1. ZrN (Fm-3m), Cd atom occupying a Zr lattice site (Cd_Zr): optB86b-vdW on r²SCAN geometries (remark: not checked against measurements) dissolution energy of Cd with elemental bulk Cd and Zr as reference states 4.89 eV
2. RhAl (Pm-3m), Fe atom occupying an Al lattice site (Fe_Al): RPBE on r²SCAN geometries (remark: not checked against measurements) dissolution energy of Fe with elemental bulk Fe and Al as reference states 1.74 eV